Compound & Symmetry & Case & Functional & CBM depth below vacuum [eV] \\
\hline
UO2F2 & R-3m, #166 & 2D sheet, 3-layer & r²SCAN+D3(BJ) & 6.4 \\
Ga3AlP2Sb2 & R3m, #160 & (11-20) face, t_film = 10.2 Å & r2SCAN & 4.2 \\